compound  case  functional  remark  shortest Ru–C bond [Å]  max. Ru-C bond distance [Å]  shortest Ru(adsorbate)–Rh(surface) bond length [Å]  length of the longest bond from ruthenium to surface rhodium [Å]  height h above the top non-H atom of the adsorbate-free slab [Å]
bare Rh(111)  Ru atom (bonded to 6 C, and to 4 Rh of the surface) of intact adsorbed RuCp2, coverage 1.01 per nm²  r2SCAN+rVV10  partly dissociated, with a bond stretched by over 18%; at best metastable, as a reacted form is lower  2.16  2.27  2.44  3.09  2.0